Simulation summary

KSrP (No. 166) / PBEsol / elastic stiffness constant C33 50.71 GPa / elastic stiffness constant C44 16.35 GPa / Poisson's ratio (Hill) 0.283 / isotropic aggregate VP 4.223 km/s / transverse elastic wave velocity in the polycrystal 2.324 km/s / θD from the mean sound velocity 239.5 K
Sc2AlN3 (Immm) / HSE06 / theoretical band gap 1.6 eV
Fe2Bi2O7 (No. 12) / r²SCAN / density of states N(E) averaged over approximately EF ± 0.4 eV 0.231 states/eV per atom / spin polarization ratio near the Fermi energy 89.36 % / highest spin magnetic moment among all atomic sites 3.296 Bohr magnetons
Cd3Zn3Te5Se (No. 8), in the Pb3Zn3Te5Se lattice / rVV10 / theoretical band gap 0.3 eV
ZrWNb2N4 (No. 156) / r²SCAN / atomic volume 11 A^3/atom
CsAcF4 (No. 123), uniaxial strain ε = +1% along [001] / HSE06 / theoretical direct gap Eg,dir 8.193 eV
ordered In0.5Ga0.5Sb (No. 160) / r²SCAN (remark: without LO-TO splitting) / maximum zone-center phonon frequency (no LO-TO splitting) 214 cm-1
cadmium diarsenide (No. 98), uniaxial strain ε = -0.8% along [001] / r²SCAN / lowest optical phonon frequency at Γ (imaginary shown as negative) 51.03 cm-1
TiPdGe (No. 194) / LDA (remark: doubtful) / density of states N(E) averaged over approximately EF ± 0.2 eV 0.790 states/eV per atom
NaScH4 (No. 63) / HSE06 / theoretical band gap 2.7 eV
CsRbH2S2 (Pm), -0.75% biaxial strain in the (100) plane / PBEsol / atomic volume 27 A^3/atom
ruthenium, uniaxial strain ε = -3% along [11-20] / r²SCAN (remark: doubtful) / strain energy Es 21.95 meV/atom